Q: What does DFT-r2SCAN give for a (12-32)-oriented surface of SrW6O12 in R-3?
A: The surface energy is 1.57 J/m².

Task: estimate the DFT-r2SCAN result for a (001)-oriented surface of CaYNi2Ga2 in P4mm (no spin).
Answer: surface energy 0.60 J/m²